| crystal | theory | remark | result |
|---|---|---|---|
| Ge-Se-Te-Sb glass (25.3 at.% Se, 20.7 at.% Te and 18 at.% Sb, balance Ge) | a learned potential | - | density 5.218 g/cm³; number density 33.266 atoms/nm³; mean coordination 3.067 |
| Te-Se-Ga glass (18 at.% Se and 10 at.% Ga, balance Te) | r2SCAN+rVV10 | a learned potential made the glass | density 5.488 g/cm³; Young's modulus 20.252 GPa; mean coordination 2.463; mean bond length 2.705 Å; formation energy -0.042 eV/atom |